Calculated properties

optB88-vdW//r²SCAN+rVV10 run on bare Cu(111) slab, reaction Ru(tmm)(CO)3 → Ru(tmm)(CO)2* + CO* (Ru(tmm)(CO)3 = tricarbonyl(trimethylenemethane)ruthenium) at a full inhibitor layer of pivalic acid (bound by tBuCOOH → C5H9O2* + ½ H2; 3.4 per nm²), less one molecule per cell,, supercell area of 1.48 nm² (remark: not checked against measurements; the inhibitors move aside, over an unknown barrier) finished: final-state energy with products adsorbed, relative to reactants at infinite separation = -0.77 eV
r²SCAN+rVV10 run on H/Mo(110) with 7.2 H atoms nm⁻² adsorbed on the originally clean surface, reaction H(g) → H(surface), cell area 0.84 nm² (remark: this method missed its lab check) finished: mean differential reaction energy over the range from zero to this coverage = -3.18 eV